Simulation summary

r²SCAN+rVV10 run on hydroxylated m-ZrO2(-111) slab with 4.5 bridge-bonded OH per nm² of surface, surface O atom (bonded to 3 Zr, and to Hf of the adsorbate; 1.3 Å below the adsorbate-free surface's top heavy atom) beside the adsorbed product of the step O-H* + O-HfCl3* → (O)2HfCl2* + HCl (earlier: HfCl4 binds at O-H and loses Cl as HCl), coverage 0.75 per nm² (remark: the product may have lower forms) finished: minimum O–Zr bond length = 2.14 Å, maximum bond distance r_max(O–Zr) = 2.25 Å, length of the O-Hf bond to the adsorbed species = 2.29 Å